Calculated properties

compound  symmetry  system  method  remark  energy of substitution [eV]
AgInSe$_{2}$ (AISe)  R$\bar{3}$m, No. 166  point defect Pb$_\text{In}$, 1 in 7  OFR2  doubtful: it includes the strain energy of another functional's geometry  0.16
Cu2HgSnS2Te2  C2  Zn substituting for Cu, 1 in 8  DFT-PBEsol  -  -0.21
Ca$_{2}$PtO$_{4}$  Pbam, No. 55  point defect S$_\text{O}$ (next to 2 Pt), 1 in 16  GAM  doubtful: it includes the strain energy of another functional's geometry  1.38
In3GaAl4N8  P3m1  O substituting for N (site 2 of 8), 1 in 32  DFT-r2SCAN  doubtful  -1.78
MnP-type platinum monosilicide  -  point defect Al$_\text{Pt}$, 1 in 16  DFT-r2SCAN  doubtful  2.09
La$_{4}$InTe$_{3}$  I4/mmm, No. 139  point defect Ga$_\text{In}$, 1 in 4  DFT-HSE06  -  -0.20
rock-salt TiN  Fm-3m  Rh substituting for Ti, 1 in 16  optB88-vdW  doubtful: it includes the strain energy of another functional's geometry  5.84
PbCl2-type calcium difluoride  -  point defect Sc$_\text{Ca}$, 1 in 8  r2SCAN+D3(BJ)-ATM  -  2.33
ScGa2Al3N6  P3m1  S substituting for N (site 4 of 6), 1 in 18  DFT-HSE06  doubtful: the cell isn't fully relaxed  2.76
BaPt2  Fd-3m  Fe substituting for Pt, 1 in 16  PET-OMat-S (machine-learned potential)  -  1.80
W$_{3}$ReSSe$_{7}$  P1, No. 1  substitutional vanadium on the W site (next to 2 S and 4 Se), 1 in 6  optB88-vdW  doubtful: it includes the strain energy of another functional's geometry  -0.67
BaLaTe$_{2}$  R3m, No. 160  point defect Ca$_\text{Ba}$, 1 in 7  DFT-PBEsol  -  0.61
Zr$_{3}$AlC$_{2}$ MAX phase  -  point defect La$_\text{Zr}$ (6-fold site), 1 in 24  DFT-HSE06  -  4.28
LaCu$_{2}$Bi$_{2}$S$_{2}$O$_{4}$  C2/m, No. 12  point defect Cl$_\text{S}$, 1 in 8  r2SCAN+D3(BJ)  -  -1.08
1T-vanadium(IV) selenide  -  point defect Sn$_\text{V}$, 1 in 9  DFT (LDA)  not the ground state; doubtful: it includes the strain energy of another functional's geometry  1.38
As$_{2}$Se$_{3}$ (arsenic(III) selenide)  C2/m, No. 12  substitutional vanadium on the As site (3-fold site), 1 in 12  TPSS  doubtful: it includes the strain energy of another functional's geometry  -0.76